Calculated properties

[DFT (r2SCAN)] monoclinic Hf1 O6 Ti2(11-2) surface (C2/m, #12) (remark: perhaps lowered by a distortion): specific surface energy = 1.01 J m-2
[DFT (r2SCAN)] trigonal Ga1 Ge2 Ir2(01-11) surface (P-3m1, #164): specific surface energy = 0.86 J m-2
[r²SCAN+rVV10] CaB12 (Fm-3m), (210) surface: specific surface energy = 2.91 J m-2
[DFT (r2SCAN)] BaPd2Zn2 (Fddd), (110) surface: specific surface energy = 0.76 J m-2
[DFT (r2SCAN)] tetragonal Be2 Mo1 Ta2(110) surface (P4/mbm, #127): specific surface energy = 3.15 J m-2
[DFT (r2SCAN)] double perovskite Ca2ScTaO6(11-3) surface: specific surface energy = 1.43 J m-2
[DFT (r2SCAN)] monoclinic ordered Mg2Zr0.5Ti2.5O8(001) surface (Cm, #8) (remark: may be polar): specific surface energy = 1.12 J m-2
[DFT (r2SCAN)] orthorhombic Ir3 Li1(011) surface (Imm2, #44): specific surface energy = 2.26 J m-2
[DFT (r2SCAN)] monoclinic Ca2 N3 Ta1(001) surface (C2/c, #15): specific surface energy = 1.16 J m-2
[DFT (r2SCAN)] LaRh5Si2 (Immm), (001) surface: specific surface energy = 1.83 J m-2
[DFT (r2SCAN)] tetragonal C1 Ge3 P16 Si4 Zn8(100) surface (I-4, #82) (remark: perhaps lowered by a distortion): specific surface energy = 0.97 J m-2
[DFT (r2SCAN)] tetragonal Ge3 La1 Os1(112) surface (I4mm, #107): specific surface energy = 1.27 J m-2
[DFT (r2SCAN)] cubic Mn15 Ni16 Pd1(100) surface (Fm-3m, #225): specific surface energy = 2.09 J m-2
[DFT (r2SCAN)] tetragonal ordered Hf0.5Zr0.5N(110) surface (P4/mmm, #123): specific surface energy = 1.63 J m-2
[r²SCAN+rVV10] monoclinic Ag4 Ge2 Hg1 S7(001) surface (Cc, #9): specific surface energy = 0.45 J m-2
[DFT (r2SCAN)] hexagonal Al2 La1 Pt3(30-31) surface (P6/mmm, #191): specific surface energy = 1.51 J m-2
[DFT (r2SCAN)] Ta5W4 (I4/mmm), (310) surface: specific surface energy = 3.39 J m-2
[DFT (r2SCAN)] tetragonal Ba1 Cd11(312) surface (I41/amd, #141): specific surface energy = 0.72 J m-2
[r²SCAN+rVV10] eta2-CuAl (C2/m), (31-3) surface: specific surface energy = 1.62 J m-2
[DFT (r2SCAN)] monoclinic Al2 Ga2 Mn3(112) surface (C2/m, #12): specific surface energy = 1.14 J m-2
[DFT-LDA] trigonal Al2 C2 Nb1 Ti3(10-10) surface (P3m1, #156): specific surface energy = 2.40 J m-2
[DFT (r2SCAN)] Sr2InTaO6 (I4/m), (121) surface: specific surface energy = 1.39 J m-2
[DFT (r2SCAN)] hexagonal Gd2 Sn1(10-12) surface (P63/mmc, #194): specific surface energy = 1.01 J m-2
[DFT (r2SCAN)] Sm2CoGa8 (P4/mmm), (001) surface, no spin: specific surface energy = 0.73 J m-2
[DFT (r2SCAN)] Cu7Au3 (C2/m), (100) surface: specific surface energy = 1.46 J m-2
[DFT (r2SCAN)] orthorhombic Ir1 Li1 O3(001) surface (Pmma, #51): specific surface energy = 0.76 J m-2
[DFT (r2SCAN)] HfZrAg2Ga2 (P-6m2), (0001) surface: specific surface energy = 1.61 J m-2
[DFT (r2SCAN)] monoclinic silver zinc phosphate(100) surface (P21/c, #14): specific surface energy = 0.56 J m-2
[DFT (r2SCAN)] ThNiSi (I41md), (110) surface, no spin: specific surface energy = 1.56 J m-2
[optB86b-vdW] monoclinic Se4 Ta1 Ti1(001) surface (P2/m, #10): specific surface energy = 0.22 J m-2
[r²SCAN+rVV10] tetragonal ytterbium tetraboride(001) surface (P4/mbm, #127): specific surface energy = 2.75 J m-2
[DFT (r2SCAN)] tetragonal Pt3 Ru2(107) surface (I4/mmm, #139): specific surface energy = 2.14 J m-2